Mn2 Pd5 Pt1 (No. 55) was studied in r2SCAN meta-GGA, where its enthalpy of formation equals -0.39 eV atom⁻¹.
Ag1 Cl6 Rb1 Ru1 (No. 5) was studied in r2SCAN+rVV10, where its enthalpy of formation equals -1.11 eV atom⁻¹.
Within r2SCAN meta-GGA, Pt5 Rh4 V4 (No. 87) is found to have an enthalpy of formation of -0.47 eV atom⁻¹.
C₆H₄BrHgNO₂ (No. 15) was studied in r2SCAN+rVV10, where its enthalpy of formation equals -0.28 eV atom⁻¹.
Within r2SCAN+U+rVV10, Br6 Co1 Zr1 (No. 15) is found to have an enthalpy of formation of -1.24 eV atom⁻¹.
LiPaBr5 (C2/c) was studied in r2SCAN+rVV10, where its enthalpy of formation equals -1.64 eV atom⁻¹.
Within r2SCAN meta-GGA, Ni6Cu5In (P2/m) is found to have an enthalpy of formation of 0.05 eV atom⁻¹.
F4 K1 O1 Os1 (No. 12) was studied in r2SCAN meta-GGA, where its enthalpy of formation equals -2.24 eV atom⁻¹.
Be2 Co1 F6 (No. 15) was studied in r2SCAN+U, where its enthalpy of formation equals -3.11 eV atom⁻¹.
Within r2SCAN meta-GGA, Bi1 In1 Sn4 (No. 12) is found to have an enthalpy of formation of 0.17 eV atom⁻¹.
BaIn7 (P4/mmm) was studied in r2SCAN meta-GGA, where its enthalpy of formation equals -0.33 eV atom⁻¹.
C30H22Cl4CuN8O4 (P-1) was studied in r2SCAN+rVV10, where its enthalpy of formation equals -0.10 eV atom⁻¹.
Within r2SCAN meta-GGA, Ba3Al10TiO20 (C2/m) is found to have an enthalpy of formation of -3.33 eV atom⁻¹.
Within r2SCAN meta-GGA, Co4 Nb1 Ni1 (No. 216) is found to have an enthalpy of formation of -0.01 eV atom⁻¹.
Within r2SCAN meta-GGA, Au1 Pd1 Pt1 Sc1 (No. 119) is found to have an enthalpy of formation of -0.89 eV atom⁻¹.
Cl8 Li2 Pb1 Pu1 (No. 2) was studied in r2SCAN+U, where its enthalpy of formation equals -1.85 eV atom⁻¹.
K1 O6 Ti2 Y1 (No. 15) was studied in r2SCAN meta-GGA, where its enthalpy of formation equals -3.30 eV atom⁻¹.
Within r2SCAN+rVV10, ordered IrSeBr₀.₅Cl₀.₅ (No. 25) is found to have an enthalpy of formation of -0.42 eV atom⁻¹.
Ga2 Pt9 V1 (No. 123) was studied in r2SCAN meta-GGA, where its enthalpy of formation equals -0.50 eV atom⁻¹.
Cs4ThSe4 (C2/m) was studied in r2SCAN+rVV10, where its enthalpy of formation equals -1.60 eV atom⁻¹.
At1 Br3 Mg2 (No. 164) was studied in r2SCAN+rVV10, where its enthalpy of formation equals -1.50 eV atom⁻¹.
Within r2SCAN meta-GGA, La2Ni4IrSb3 (P-4m2) is found to have an enthalpy of formation of -0.61 eV atom⁻¹.
Within r2SCAN meta-GGA, Ca2 Cu1 N1 (No. 63) is found to have an enthalpy of formation of -0.56 eV atom⁻¹.
CrMnCo2 (P4/mmm) was studied in r2SCAN meta-GGA, where its enthalpy of formation equals 0.03 eV atom⁻¹.
Within r2SCAN meta-GGA, Cd1 Li1 Pa1 S4 (No. 74) is found to have an enthalpy of formation of -1.43 eV atom⁻¹.
Within r2SCAN meta-GGA, Mo3 Nb4 Ru1 (No. 47) is found to have an enthalpy of formation of -0.21 eV atom⁻¹.
HoI2Cl (C2/m) was studied in r2SCAN+rVV10, where its enthalpy of formation equals -1.95 eV atom⁻¹.
MgOsF6 (R-3) was studied in r2SCAN meta-GGA, where its enthalpy of formation equals -2.60 eV atom⁻¹.
Within r2SCAN+rVV10, Sc4SiBr6 (Pbam) is found to have an enthalpy of formation of -1.66 eV atom⁻¹.
Cr1 F5 Ga1 (No. 71) was studied in r2SCAN+U, where its enthalpy of formation equals -2.79 eV atom⁻¹.
Al2 Br4 Cl4 Pt1 (No. 12) was studied in r2SCAN+rVV10, where its enthalpy of formation equals -1.22 eV atom⁻¹.
Within r2SCAN meta-GGA, Ca2Pt6SiB (R-3m) is found to have an enthalpy of formation of -0.88 eV atom⁻¹.